DFT results

Compound, Symmetry, Theory, Shear modulus [GPa], Young's modulus [GPa], lab value
CaPt₂Au₄, "I4/mmm, tetragonal", r2SCAN, 37, 102, -
Ni3PtSi4, P21/m, r2SCAN, 92, 236, -
sillimanite (Al₂SiO₅), -, r2SCAN+rVV10, 94, 240, "shear modulus = 95.1 GPa (sillimanite, single crystal, Voigt average of single-crystal stiffnesses, Brillouin scattering), Young's modulus = 235.9 GPa (sillimanite)"
SrIrAs₂, "Cmcm, orthorhombic", r2SCAN, 34, 91, -
CaNi2(O2)(PO4)2, C2/m, r2SCAN+U, 39, 100, -
Mg₂Mn₃O₈, "R3̄m, rhombohedral", r2SCAN+U, 73, 190, -
Ir₂In₃, "P3̄m1, trigonal", r2SCAN, 54, 145, -
PuRuB₄, "Cmmm, orthorhombic", r2SCAN, 194, 454, -
Sr2Ga2GeO7, P21, r2SCAN, 44, 115, -
Sc₂NiAs, "P2₁/m, monoclinic", PBEsol, 54, 138, -
Y₄GeN₃, "P6₃/mmc, hexagonal", r2SCAN, 91, 222, -
GaAlN2, P3m1, r2SCAN, 122, 306, -